Computed values

DFT-r2SCAN predicts that Al on Si's site next to a vacancy of O in alpha-quartz SiO2 in P3221 (net spin 0 μB at charge +1 and 1 μB at charge 0, in a metastable form at charge 0) (remark: one charge is never the lowest (negative U); one vibration describes it poorly; from an extrapolated curve; such values missed their lab check) has a Huang Rhys factor (charge 0, from the geometry of charge +1) of 45.
DD-PBE0 on HSE06 geometries predicts that Au at the Si position in 4H-SiC (4H polytype, charge -2, spin 1/2, on the hexagonal site of Si, about Cs symmetry, nucleus: Au with 4 C at 2.14 to 2.17 Å, part of the defect and with the most spin) has a net spin on the atom (in its Voronoi cell) of 0.243 electrons.
DFT-r2SCAN gives an ordered alloy with germanium at a site fraction x = 1/8 on the indium sublattice of InP in F4̄3m (neutral In7GeP8 cell of symmetry F-43m, in tension along [111], other stresses relaxed) a transverse strain (along [1-10], at 1% tensile strain) of -0.3 %, a transverse strain (along [1-10], at 2.5% tensile strain) of -0.7 %, a transverse strain (along [1-10], at 5% tensile strain) of -1.3 %, a transverse strain (along [1-10], at 7.5% tensile strain) of -1.8 %, a transverse strain (along [1-10], at 10% tensile strain) of -2.2 % and a transverse strain (along [1-10], at 12.5% tensile strain) of -2.6 %.
optB88-vdW//rev-vdW-DF2 gives the reaction Ru(cymene)(chd)* → Ru(cymene)* + chd* on Ru(0001) precovered with 7.5 O per nm² (1.59 nm² cell, chd: 1,3-cyclohexadiene, cymene: p-cymene) (remark: the same calculation in rev-vdW-DF2 missed its lab check on clean surfaces' barriers; includes a transfer of charge that depends on the cell, and is probably overstated; the path may rise further; only an estimate, as no saddle converged) an activation barrier from the adsorbed reactant of 0.88 eV.
r²SCAN+rVV10 predicts that the surface obtained by adsorbing 9.3 HCl per nm² on the bare (111) face of bixbyite-structured Y₂O₃ (1.94 nm² cell) (remark: a rebuilt layer, which a real surface needn't reach) has a mean Bader charge before the modification (surface Y bonded to 3 Cl of the added atoms) of 2.19 e, a mean Bader charge after the modification (surface Y bonded to 3 Cl of the added atoms) of 2.20 e, a mean length of the intact back bonds to O before the modification (surface Y bonded to 3 Cl of the added atoms) of 2.255 Å and a mean length of the intact back bonds to O after the modification (surface Y bonded to 3 Cl of the added atoms) of 2.274 Å.
HSE06 ΔSCF on r²SCAN geometries predicts that an In atom (neighbours O at 2.10, 2.19, 2.21 and 2.24 Å; H at 1.74 Å; nearest metal In at 3.33 Å; 1.74 Å from the defect) at an O vacancy holding two H (charge 0; as two H on metals; the missing O was bonded to 1 In and 2 Ga; nearest metals Ga at 2.0 Å, Ga at 2.2 Å, In at 2.7 Å, In at 3.4 Å and In at 3.6 Å) in amorphous In-Ga-Zn oxide (In:Ga:Zn = 3:1:1) (remark: not checked against measurements; a learned potential made the glass) has a core-level In 3d binding-energy shift (relative to its element's mean in the defect-free film) of -0.54 eV.
r²SCAN+rVV10//rev-vdW-DF2 gives O* on Rh(100) (remark: the same calculation in rev-vdW-DF2 missed its lab check) a formation energy (against H2O(g) and H2(g)) of 0.17 eV.
harmonic transition-state theory on RPBE//rev-vdW-DF2 predicts that Al(C₂H₅)F₂* dissociation to Al(C₂H₅)F* + F* on the RuAl(110) surface exposing both Al and Ru has a log10 of the forward rate constant in s⁻¹ (200 °C) of 7.7, a log10 of the forward rate constant in s⁻¹ (300 °C) of 8.7, a log10 of the forward rate constant in s⁻¹ (400 °C) of 9.3, a log10 of the backward rate constant in s⁻¹ (300 °C, per site at unit coverages) of 11.8 and a log10 of the reaction probability per collision from the gas (300 °C) of -4.0.
LAK on r²SCAN geometries gives a Zn atom (neighbours O at 1.96, 2.00, 2.01 and 2.06 Å; nearest metal In at 3.00 Å; 5.05 Å from the defect) at an O vacancy holding one H (charge 0; as H on metal; the missing O was bonded to 2 In and 1 Ga; nearest metals Ga at 1.9 Å, In at 2.3 Å, In at 2.4 Å, In at 2.9 Å and Ga at 3.2 Å) in a-InGaZnO₄ at a low density of 5.24 g/cm³ (remark: a learned potential made the glass; this form is never the stable one in HSE06) a net s spin on the atom (in its PAW sphere) of 0.006 electrons, a net p spin on the atom (in its PAW sphere) of 0.005 electrons and a net d spin on the atom (in its PAW sphere) of 0.002 electrons.
rev-vdW-DF2//r²SCAN+rVV10 gives the ligand transfer F* + BFCl2 → Cl* + BF2Cl, which hands Cl to a top Zn atom (originally bonded to 4 F and 1 O) on fluorinated wurtzite ZnO(10-10), with 11.9 F per nm² (1.34 nm² cell) (remark: r2SCAN+rVV10 missed its lab check on barriers; a barrierless path may exist; the surface is metastable, as it has a lower form) an activation barrier (from the adsorbed state) of 0.02 eV, a transition-state energy (relative to the separated reactants) of -0.84 eV, a reverse barrier (from the adsorbed products) of 0.99 eV and an overall barrier (largest rise from any state to a later one, desorption included) of 0.72 eV.
DFT-r2SCAN predicts that Y on Al's site in InAlP2 in P-4m2 has a Bader charge of the Y atom (defect charge 0) of 1.85 e.
LAK on r²SCAN geometries predicts that an O vacancy holding one H (charge 0; as H on metal; the missing O was bonded to 1 In and 3 Zn; nearest metals Zn at 2.0 Å, Zn at 2.3 Å, Zn at 2.3 Å, In at 2.4 Å and Zn at 2.7 Å) in amorphous indium zinc oxide with an atomic In:Zn ratio of 1:2 (remark: not checked against measurements; a learned potential made the glass; it may ionize in a larger cell; this form is never the stable one in HSE06) has a standard deviation of the whole ESR pattern from In, Ga and H hyperfine splittings of 5.0 mT, a standard deviation of the whole ESR pattern from In, Ga and H hyperfine splittings (without the nucleus that adds most) of 4.2 mT and a participation ratio of the spin (as a share of a cell of about 160 atoms) of 0.051.
r²SCAN with half a core hole predicts that an O atom (of a hydroxyl; neighbours Ga at 1.90 Å (which has 4 O), Ga at 2.15 Å (6 O), In at 2.59 Å (5 O); H at 0.986 Å; 0.99 Å from the defect) at interstitial H (charge +1; as a hydroxyl; nearest metals Ga at 2.3 Å, Ga at 2.7 Å, In at 2.7 Å, Ga at 2.8 Å and Ga at 2.9 Å) in amorphous In-Ga oxide (In:Ga = 1:2) (remark: such values missed their lab check; a learned potential made the glass; includes a lasting rearrangement of the glass) has a shift of the onset of the O K-edge absorption (relative to the same atom without the defect) of 1.71 eV and a shift of the centroid of the O K-edge absorption (relative to the same atom without the defect) of 1.54 eV.
ωB97M-V/SMD//B3LYP-D4 predicts that the fourth transition state in the aqueous cleavage of the Si-Si bond of SiF3-SiF3 (a cluster model of silicon) by water (3 further explicit waters, in pure water, associative path; at this point: H transfer) has an intrinsic atomic orbital charge on the central Si of 2.14 e and an intrinsic atomic orbital charge on the leaving Si of 1.32 e.
DFT-HSE06 gives B on Si's site next to N on O's site in Si2N2O in Cmc21 (charge +1, spin 1/2, about C1 symmetry, nucleus: O with 2 Si at 1.60 to 1.64 Å, 4.02 Å from the atom with the most spin) a principal ¹⁷O hyperfine value (smallest in size) of 0.56 MHz, a principal ¹⁷O hyperfine value (middle in size) of 0.70 MHz, a principal ¹⁷O hyperfine value (largest in size) of -3.09 MHz and a core-polarization part of the isotropic ¹⁷O hyperfine coupling of 0.92 MHz.
ωB97M-V/SMD//B3LYP-D4 gives the aqueous cleavage of the Sn-O bond of Sn(OH)3-OIn(OH)2(H2O) (a cluster model of an oxide of In, Ga, Zn or Sn, such as IGZO or ITO) by F⁻ (3 further explicit waters, etchant at 1 mol/L, a path on which the metal first binds the new group) (remark: this method missed its lab check; includes the metal's uptake of water; the metal may hold too few waters; forms with a further bridge, which can be much lower, were left out) an electronic energy of the reactant complex relative to the separated reactants of -175.0 kJ/mol and an electronic energy of the first transition state relative to the separated reactants (Sn-F forms) of -141.4 kJ/mol.